{"compound": "cubic Mn₄LaAs₁₂", "space_group": "No. 204", "method": "DFT (r2SCAN)", "zz component of the La electric-field-gradient tensor in its principal axis system [×10²¹ V/m²]": -2.04, "EFG asymmetry (La)": 0.15, "La quadrupolar coupling magnitude [MHz]": 10.2, "highest La NQR frequency [MHz]": 2.17, "zz component of the Mn electric-field-gradient tensor in its principal axis system [×10²¹ V/m²]": -1.11, "EFG asymmetry (Mn)": 0.66}
{"compound": "tetragonal Ga₂Mg₂La", "space_group": "No. 139", "method": "DFT (r2SCAN)", "zz component of the La electric-field-gradient tensor in its principal axis system [×10²¹ V/m²]": 7.87, "EFG asymmetry (La)": 0.00, "La quadrupolar coupling magnitude [MHz]": 39.2, "highest La NQR frequency [MHz]": 8.40, "zz component of the Mg electric-field-gradient tensor in its principal axis system [×10²¹ V/m²]": -0.82, "EFG asymmetry (Mg)": 0.00}